First-principles data

[r2SCAN] 2H-CuScO2: electron DOS mass m_de = 2.3 m0, N_C (300 K) = 8.6e+19 cm^-3, ΔE to next CB = 0.38 eV, effective mass (holes) = 3.2 m0, m_dh* = 19 m0, effective density of states in the valence band at room temperature = 2.1e+21 cm^-3
[r2SCAN] half-Heusler YAuSn: electron DOS mass m_de = 1.4 m0, N_C (300 K) = 4.1e+19 cm^-3, ΔE to next CB = 2.06 eV, effective mass (holes) = 0.35 m0, m_dh* = 1.2 m0, effective density of states in the valence band at room temperature = 3.4e+19 cm^-3
[r2SCAN+rVV10] CsTlAgCl3 (space group P21/m): electron DOS mass m_de = 1.4 m0, N_C (300 K) = 4e+19 cm^-3, ΔE to next CB = 0.65 eV, effective mass (holes) = 4.6 m0, m_dh* = 6.8 m0, effective density of states in the valence band at room temperature = 4.4e+20 cm^-3
[r2SCAN] Sr2Zn2O2TeS (space group P3m1): electron DOS mass m_de = 0.32 m0, N_C (300 K) = 4.5e+18 cm^-3, ΔE to next CB = 1.72 eV, effective mass (holes) = 0.64 m0, m_dh* = 2.1 m0, effective density of states in the valence band at room temperature = 7.4e+19 cm^-3
[r2SCAN+rVV10] C9H3Cl3N4O5 (space group P2_1): electron DOS mass m_de = 5.5 m0, N_C (300 K) = 3.2e+20 cm^-3, ΔE to next CB = 0.07 eV, effective mass (holes) = 9.8 m0, m_dh* = 7.4 m0, effective density of states in the valence band at room temperature = 5e+20 cm^-3
[r2SCAN+rVV10] C7H10O5 (space group P21): electron DOS mass m_de = 18 m0, N_C (300 K) = 2e+21 cm^-3, ΔE to next CB = 0.00 eV, effective mass (holes) = 4.9 m0, m_dh* = 6.3 m0, effective density of states in the valence band at room temperature = 3.9e+20 cm^-3
[r2SCAN+rVV10] C14H18O4 (space group P21): electron DOS mass m_de = 4.1 m0, N_C (300 K) = 2.1e+20 cm^-3, ΔE to next CB = 0.06 eV, effective mass (holes) = 7.4 m0, m_dh* = 5.8 m0, effective density of states in the valence band at room temperature = 3.5e+20 cm^-3
[r2SCAN+U] SrMgNiF6 (space group P-31c): electron DOS mass m_de = 26 m0, N_C (300 K) = 3.4e+21 cm^-3, energy separation to the next conduction band of the same spin = 0.00 eV, E_CBM(opposite spin) − E_CBM = 0.55 eV, m_dh* = 30 m0, effective density of states in the valence band at room temperature = 4.1e+21 cm^-3
[r2SCAN] Li3Cd2AuO6 (space group C2/m): electron DOS mass m_de = 1.4 m0, N_C (300 K) = 4e+19 cm^-3, ΔE to next CB = 0.42 eV, effective mass (holes) = 2.0 m0, m_dh* = 3.6 m0, effective density of states in the valence band at room temperature = 1.7e+20 cm^-3
[r2SCAN+rVV10] C7H4N2O2 (space group P212121): electron DOS mass m_de = 6.8 m0, N_C (300 K) = 4.4e+20 cm^-3, ΔE to next CB = 0.00 eV, effective mass (holes) = 7.4 m0, m_dh* = 14 m0, effective density of states in the valence band at room temperature = 1.3e+21 cm^-3
[r2SCAN+U] Ti5O8 (space group P1): electron DOS mass m_de = 6.8 m0, N_C (300 K) = 4.4e+20 cm^-3, energy separation to the next conduction band of the same spin = 0.02 eV, E_CBM(opposite spin) − E_CBM = 0.12 eV, effective mass (holes) = 12 m0, m_dh* = 4.6 m0
[r2SCAN] Cs2TlScF6 (space group Fm-3m): electron DOS mass m_de = 3.3 m0, N_C (300 K) = 1.5e+20 cm^-3, ΔE to next CB = 0.25 eV, effective mass (holes) = 1.4 m0, m_dh* = 3.2 m0, effective density of states in the valence band at room temperature = 1.4e+20 cm^-3
[r2SCAN+U] CaNi4O8 (space group R-3m): electron DOS mass m_de = 5.2 m0, N_C (300 K) = 3e+20 cm^-3, energy separation to the next conduction band of the same spin = 0.01 eV, effective mass (holes) = 3.5 m0, m_dh* = 6.6 m0, effective density of states in the valence band at room temperature = 4.3e+20 cm^-3
[r2SCAN+rVV10] RbLi2PaBr8 (space group C2/m): electron DOS mass m_de = 29 m0, N_C (300 K) = 3.9e+21 cm^-3, ΔE to next CB = 0.23 eV, effective mass (holes) = 3.1 m0, intralayer hole effective mass = 4.2 m0, m_dh* = 4.0 m0
[r2SCAN] T′-Pr2CuO4 (space group I4/mmm): electron DOS mass m_de = 2.4 m0, N_C (300 K) = 9.1e+19 cm^-3, energy separation to the next conduction band of the same spin = 4.55 eV, effective mass (holes) = 0.53 m0, m_dh* = 2.6 m0, effective density of states in the valence band at room temperature = 1.1e+20 cm^-3
[r2SCAN+U+rVV10] Cs2TlMn2Cl7 (space group I4/mmm): electron DOS mass m_de = 5.9 m0, N_C (300 K) = 3.6e+20 cm^-3, energy separation to the next conduction band of the same spin = 0.00 eV, effective mass (holes) = 8.3 m0, m_dh* = 9.2 m0, effective density of states in the valence band at room temperature = 7e+20 cm^-3